Computed values

Q: What does harmonic transition-state theory on r2SCAN+rVV10//rev-vdW-DF2 give for the reaction H2O2* → 2 OH* on Rh(111) precovered with 1.9 (MeCp) per nm² (1.57 nm² cell) (remark: the same calculation in rev-vdW-DF2 missed its lab check on clean surfaces' barriers; the slab's lower magnetic state isn't used)?
A: The 200 °C forward rate constant, log10(k/s⁻¹) is 11.9, the 300 °C forward rate constant, log10(k/s⁻¹) is 12.2, the 400 °C forward rate constant, log10(k/s⁻¹) is 12.3 and the log10 of the backward rate constant in site⁻¹ s⁻¹ at 300 °C and unit coverages is -14.2.

Q: What does ωB97M-V//r2SCAN+rVV10 give for the reaction ZrI2* + F* + SiI4(g) → ZrI3* + SiFI3(g) at a top Zr atom (originally bonded to 6 F) on amorphous ZrF4 (1.39 nm² cell) (remark: not checked against measurements; one site of one small amorphous model)?
A: The ligand uptake energy (negative = exothermic) is 0.23 eV.

Q: What does LC-ωPBE-D3(BJ)/SMD//B3LYP-D4 with no outer waters give for the aqueous binding of SO4²⁻ to [Ca(H2O)9]²⁺ yielding [Ca(SO4)(H2O)7] + 2 H2O (ligand, in any protonation state: sulfate) (remark: the same calculation in ωB97M-V/SMD missed its lab check; the method's mean absolute error on like measurements is 10.4 log units)?
A: The log stability constant (log₁₀ K) at 25 °C is 10.4.

Task: estimate the transition-state theory with Eckart tunneling on r2SCAN-D4//ωB97X-D3(BJ) result for the vapor-phase ligand metathesis of SnH2(CH3)2 with AlH3 giving SnH3(CH3) and AlH2(CH3) (remark: not checked against measurements).
Answer: log10(k∞/cm³ molecule⁻¹ s⁻¹) at 100 °C -16.6, log10(k∞/cm³ molecule⁻¹ s⁻¹) at 200 °C -16.0, log10(k∞/cm³ molecule⁻¹ s⁻¹) at 300 °C -15.6 and log10(k∞/cm³ molecule⁻¹ s⁻¹) at 400 °C -15.2

Task: estimate the HSE06 on r2SCAN geometries result for Pt on Si's site at the perfect screw dislocation in cubic Si (silicon) in Fd-3m, No. 227 (Burgers vector 1/2⟨110⟩, line along ⟨110⟩, core structure: glide set, reconstructed with a double period, one defect per 15.4 Å of line) (remark: the same calculation in r2SCAN missed its lab check).
Answer: segregation energy to the dislocation for charge state 0, sign chosen so that positive means attraction 1.65 eV

Task: estimate the harmonic transition-state theory on RPBE//rev-vdW-DF2 result for the reaction Rh(CH2CHCH2)(CO)2* → Rh(CO)2* + CH2CHCH2* on Si-terminated MnP-type RhSi(011) (axes b < a < c) precovered with 7.6 CH3 per nm² (1.58 nm² cell) (remark: the layer rearranges into a higher form than its reference, and a lower one may exist; the saddle has no imaginary mode on a rigid slab; the search may have missed a lower arrangement of the layer; may be too fast, as any rise to the separated fragments isn't counted; the reactant is unbound in this method, so this means little).
Answer: 200 °C forward rate constant, log10(k/s⁻¹) 13.0, 300 °C forward rate constant, log10(k/s⁻¹) 13.1 and 400 °C forward rate constant, log10(k/s⁻¹) 13.1

Q: What does HISS give for an Si₂=N• dangling bond with added F near the polar-face Si3N4/Al0.25Ga0.75N interface (4.6 Å into the amorphous Si3N4 from interface 2, the N face, (000-1), of Al0.25Ga0.75N against Si3N4) (remark: one site in one model; a lower structure may be missing; the passivant doesn't stay bonded at the defect; the defect moves or rebonds away from this site; a nearby site is lower; a lower state of another sort isn't counted; the same calculation in HSE06 missed its lab check)?
A: The Fermi level position above the Al0.25Ga0.75N VBM where the stable charge state changes between 0 and -1 is 2.29 eV.

Task: estimate the ωB97M-V/SMD//B3LYP-D4 result for the first intermediate in the aqueous cleavage of the Hf-O bond of HfF3-OHf(OH)3 (a cluster model of HfO2) by H2O2 (keeping its O-O bond) (3 further explicit waters, etchant at 1 mol/L, a path on which the metal first binds the new group; at this point: with the bond whole and a new group other than water on the metal).
Answer: Hf-O Wiberg bond order (bond to the leaving group) 0.49, q_IAO(central Hf) 1.86 e and IAO partial charge of the leaving oxygen atom -0.82 e

Task: estimate the r2SCAN-D4/SMD//B3LYP-D4 result for attack of H2O2 on the oxidized zirconium nitride surface model Zr(OH)3-NHZr(OH)3 in water that cleaves Zr–N and leaves O–O intact (3 further explicit waters, etchant at 1 mol/L, a path on which the metal first binds the new group) (remark: this method missed its lab check; in ωB97M-V/SMD it lies below a neighboring minimum, so is no barrier from that side; includes the metal's uptake of water; the metal may hold too few waters; forms with a further bridge, which can be much lower, were left out).
Answer: relative Gibbs energy of the third transition state (hydrogen transfer, 25 °C, separated reactants = 0) -167.5 kJ mol⁻¹

Task: estimate the harmonic transition-state theory on r2SCAN+rVV10//rev-vdW-DF2 result for IrH(PF3)4* → Ir(PF3)4* + H* on Ir(111) precovered with 5.6 NH/nm² (1.61 nm² cell) (remark: the same calculation in rev-vdW-DF2 missed its lab check on clean surfaces' barriers; the layer has a lower arrangement that the search missed; the search may have missed a lower arrangement of the layer; may be too fast, as any rise to the separated fragments isn't counted).
Answer: 200 °C forward rate constant, log10(k/s⁻¹) 7.5, 300 °C forward rate constant, log10(k/s⁻¹) 8.5, 400 °C forward rate constant, log10(k/s⁻¹) 9.2 and log₁₀ of the reaction probability per gas-surface collision at 300 °C, without blocking by the layer -0.9

Task: estimate the rev-vdW-DF2 result for the SiH2Cl2* → SiHCl2* + H* step on Si-terminated CoSi2(111) at an acetylacetonate (acac) precoverage of 3.4 nm⁻² (1.49 nm² cell, acac: acetylacetonate) (remark: this method missed its lab check on clean surfaces' barriers; the layer has a lower arrangement that the search missed; the surface itself rearranges; counts from the reactant's rearranged layer; the top may be too high, as its layer is in a higher form than the reactant's).
Answer: ETS relative to the gas-phase reactant 0.78 eV

Q: What does RPBE//r2SCAN+rVV10 give for the reaction O-H* + VCl4 → O-VCl3* + HCl (first ligand exchange) on hydroxylated α-Al2O3(0001), with 15.3 bridging OH per nm² (1.37 nm² cell) (remark: not checked against measurements)?
A: The reaction energy at the most stable site found, from separated reactants to separated products is -0.23 eV.

Task: estimate the DFT-r2SCAN result for cubic Al3Sc (scandium trialuminide) in Pm-3m, No. 221 (L12 structure, under a constant hydrostatic pressure of 8 GPa, in tension along [111], other stresses relaxed, stress and strain counted from the hydrostatic state).
Answer: true stress at 30% elongation 24.6 GPa, true stress at 32.5% elongation 24.4 GPa and true stress at 35% elongation 24.0 GPa

Task: estimate the DFT-r2SCAN result for F-decorated O vacancy near the interface of amorphous SiO2 on amorphous InGaZnO4 (interface model 2) (6.4 Å into the amorphous InGaZnO4 from interface 2) (remark: one site in one model; includes a wider rearrangement of the stack; a lower structure may be missing; not checked against measurements).
Answer: binding energy of F relative to interstitial F at 7.0 Å into the amorphous InGaZnO4, positive for bound, EF at the a-InGaZnO4 VBM 1.12 eV

Task: estimate the DFT-PBEsol result for the band of the C-O stretch of CO bonded to Ni (one mode per cell) at the reacting site after the step Ni(CO)4 → Ni(CO)3* + CO* on Ru(0001) with no preadsorbed species (1.0 nm² cell) (remark: not checked against measurements; the product may have lower forms).
Answer: infrared intensity per cell for polarization perpendicular to the surface 350 km/mol

Task: estimate the r2SCAN+rVV10//rev-vdW-DF2 result for the splitting of Al(CH3)3* into Al(CH3)2* and CH3* on the aluminum-terminated (110) face of Al3Ta already carrying 8.6 adsorbed chlorine atoms per square nanometer (1.4 nm² cell) (remark: the same calculation in rev-vdW-DF2 missed its lab check on clean surfaces' barriers; the layer has a lower arrangement that the search missed; the surface itself rearranges; counts from the reactant's rearranged layer; the top may be too high, as its layer is in a higher form than the reactant's; may include a further rebuilding of the surface; the clean surface was searched harder than the layer; only an estimate, as no saddle converged; it binds differently on the clean surface; the clean surface's value is doubtful).
Answer: ETS(covered) − ETS(clean), both relative to the gas phase 1.16 eV

Task: estimate the r2SCAN on r2SCAN+rVV10 geometries result for a surface Co atom (bonded to 9 Co, and to F of the adsorbate; 0.1 Å above the adsorbate-free surface's top heavy atom; one of 3 alike) beside adsorbed atomic F on bare (0001)-oriented cobalt surface (coverage 1.19 per nm²).
Answer: Bader atomic charge q(Co) in the electronic ground state 0.20 e, QTAIM charge of Co in the presence of the core hole, including the hole's charge 0.06 e, ground-state local spin moment of Co 1.94 Bohr magnetons and site-resolved Co spin moment after core-hole creation 0.60 Bohr magnetons

Q: What does r2SCAN+rVV10 give for the reaction S-S + CH3OH → S-OCH3 + H-S of one molecule with one S-S bond in a-GeS2 (at one 2.06 Å bond picked as typical, with the attacked S bonded to 1 S and 1 Ge, and the leaving S to 2 S at an angle of 107° to the bond, at the transition state) (remark: a learned potential made the glass)?
A: The q_Bader(attacked S) is -0.14 e, the QTAIM charge of the leaving S atom is 0.16 e, the Bader charge on the O atom of the molecule is -1.07 e and the atoms-in-molecules (AIM) net charge of the transferred hydrogen is 0.24 e.

Q: What does ωB97X-D3(BJ) give for the gas-phase silylation Ni(tmeda)Cl2 + SiHCl3 → Ni(SiCl3)(tmeda)Cl + HCl (tmeda: tetramethylethylenediamine) (remark: a ground state's spin is unsure)?
A: The molar reaction entropy ΔrS at T = 298 K and p = 1 bar is -24.7 J/(mol K) and the ΔZPE of reaction is -6.6 kJ mol⁻¹.

Task: estimate the PBEsol on HSE06 geometries result for N_{C}–V_{C} in cubic diamond (carbon) (charge 0, spin 1/2, about Cs symmetry, nucleus: C with 4 C at 1.53 to 1.55 Å, 2.42 Å from the atom with the most spin, mean of 2 alike, the lower in isotropic coupling's size of 2 such) (remark: may be spin-contaminated).
Answer: isotropic ¹³C hyperfine coupling constant 25.9 MHz, b(¹³C) (where A∥ = a + 2b) 4.00 MHz and spin-up minus spin-down electron count in the atom's Voronoi cell 0.031 electrons

Task: estimate the ωB97M-V/SMD//B3LYP-D4 result for Si-C bond breaking by HF2⁻ in the water-solvated Si(CH3)(OH)2-CH3 cluster model of a low-permittivity organosilicate (3 further explicit waters, etchant at 1 mol/L, associative path) (remark: this method missed its lab check).
Answer: ΔE_elec of the reactant complex vs. separated reactants -47.4 kJ mol⁻¹, electronic energy of TS1 (Si–F bond formation) relative to the isolated reactants 7.0 kJ mol⁻¹, Eel(adduct intermediate) − Eel(separated reactants) -1.3 kJ mol⁻¹, electronic energy of the second transition state (Si–C bond breaking with hydrogen transfer) with respect to the isolated reactants 92.4 kJ mol⁻¹ and electronic energy of the post-reactive complex measured from the reactants at infinite separation -152.6 kJ mol⁻¹

Q: What does PBE0-D3(BJ)/SMD//B3LYP-D4 give for the scission of the Si-N bond of Si(NH2)2(OH)-NHSiH3 (a Si3N4 model cluster) by HF2⁻ in aqueous solution (2 further explicit waters, etchant at 1 mol/L, associative path) (remark: this method missed its lab check; probably overstates the barrier, as another protonated group would leave first; ωB97M-V's Si-N barriers are far below those from measured etch rates)?
A: The Δ‡G at 25 °C (greatest increase from the reactants or any preceding local minimum) is 73.9 kJ mol⁻¹ and the log₁₀(k_TST/s⁻¹) per bond (25 °C, [etchant] = 1 M) is -0.2.

Task: estimate the r2SCAN on HSE06 geometries result for a Si_{C} center in β-silicon carbide (3C polytype, charge +1, spin 1/2, about Cs symmetry, nucleus: Si with 3 C at 1.87 to 1.88 Å and 1 Si at 2.16 Å, 2.16 Å from the atom with the most spin) (remark: the isotropic part lacks core polarization).
Answer: isotropic HFCC of ²⁹Si 8.96 MHz and anisotropic part b of the silicon-29 hyperfine interaction (where A∥ = a + 2b) -0.97 MHz

Task: estimate the LDA on r2SCAN+rVV10 geometries result for a shorted capacitor of polar (Pca21) Hf0.5Zr0.5O2 (111) between Rh(111) electrodes (6 cation planes thick, ordered alloy, fcc Rh strained to fit the film, abrupt single-domain model, polarization counted from cubic fluorite, with 1/2 F added for each outermost cation at its top interface, polarized away from the top interface) (remark: the same calculation in HSE06 missed its lab check).
Answer: φBn at the interface where P points from the electrode into the film 1.79 eV, EC − EF at the interface that the polarisation points towards 1.86 eV, Φp (P pointing away from the interface) 2.21 eV and φBp at the interface where P points from the film into the electrode 2.13 eV